DFT results

formula; symmetry; case; method; volume [Å^3/atom]
Bi2 S1 Sc4 Se1; I-4m2, #119; -; PBEsol; 22.5
As2 Fe1 Hf4 Zr2; Amm2, #38; -; r2SCAN; 18.9
Ag1 Au6 Pt1; I4/mmm, #139; +0.75% (110) biaxial strain; r2SCAN; 17.3
InGa2TeSe2; P3m1; +2% biaxial strain in the (0001) plane; rev-vdW-DF2; 29.1
Ge3 Ni4 Si1; Pm, #6; +3% (010) biaxial strain; r2SCAN; 13.1
krypton (Kr); Fm-3m, #225; pressure: 8 GPa; r2SCAN+D3(BJ); 28.5
Au1 In5 Sc1; P4/mmm, #123; -; PBEsol; 22.9
MnTiVO4; Cm; -; PBEsol; 10.2